{"formula": "Ru7Pt", "sg": "Fmm2", "case": "-1% uniaxial deformation along [010]", "xc": "PET-MAD-S 1.6 (machine-learned potential)", "strain energy E_s [meV/atom]": 1.900, "uniaxial stress (tension positive) [GPa]": -4.595}
{"formula": "Hg4ZnSe2Te3", "sg": "R3m", "case": "+4.5% shear strain between [0001] and [1-100]", "xc": "GGA-PBEsol", "strain energy E_s [meV/atom]": 2.622, "σ_shear [GPa]": 0.601}
{"formula": "InGa2", "sg": "I4/mmm", "case": "(001) in-plane biaxial strain of +3%, no out-of-plane cell relaxation", "xc": "r²SCAN", "remark": "doubtful: the k-mesh, or the interpolation on it, may be too coarse", "strain energy E_s [meV/atom]": 13.21, "average in-plane stress (tensile positive) [GPa]": 2.853}
{"formula": "spinel zinc gallium oxide", "sg": "Fd-3m", "case": "+1.6% uniaxial deformation along [001]", "xc": "r²SCAN", "strain energy E_s [meV/atom]": 1.272, "uniaxial stress (tension positive) [GPa]": 2.527}
{"formula": "nickel(II) orthosilicate spinel", "case": "-0.5% uniaxial deformation along [111]", "xc": "rigid-ion Morse (force field)", "strain energy E_s [meV/atom]": 0.221, "uniaxial stress (tension positive) [GPa]": -1.490}
{"formula": "WMo2S2Te4", "sg": "P3m1", "case": "+2% uniaxial deformation along [11-20]", "xc": "vdW-DF2", "strain energy E_s [meV/atom]": 3.185, "uniaxial stress (tension positive) [GPa]": 1.960}
{"formula": "Cd6S2SeTe3", "sg": "P3m1", "case": "+1% uniaxial deformation along [0001]", "xc": "r²SCAN", "strain energy E_s [meV/atom]": 0.498, "uniaxial stress (tension positive) [GPa]": 0.597}
{"formula": "Ga7N3As3Sb", "sg": "Imm2", "case": "-1% uniaxial strain along [100]", "xc": "r²SCAN", "strain energy E_s [meV/atom]": 0.836, "uniaxial stress (tension positive) [GPa]": -1.364}
{"formula": "Pt4Ag3Sn", "sg": "I4/mmm", "case": "(110) biaxial strain, ε = +1.2%", "xc": "r²SCAN", "strain energy E_s [meV/atom]": 3.500, "average in-plane stress (tensile positive) [GPa]": 2.767}
{"formula": "Li12As2BiP", "sg": "Imm2", "case": "uniaxial [010] strain of -3.6%, laterally clamped", "xc": "PET-OMAD-S (machine-learned potential)", "strain energy E_s [meV/atom]": 6.492, "uniaxial stress (tension positive) [GPa]": -3.670}
{"formula": "Ir7RhNi2", "sg": "P3m1", "case": "+1.5% uniaxial deformation along [0001]", "xc": "HSE", "strain energy E_s [meV/atom]": 3.654, "uniaxial stress (tension positive) [GPa]": 6.162}
{"formula": "KSbI4", "sg": "C2/m", "case": "(100) biaxial strain, ε = +0.75%", "xc": "r2SCAN+D3(BJ)", "strain energy E_s [meV/atom]": 0.305, "average in-plane stress (tensile positive) [GPa]": 0.166}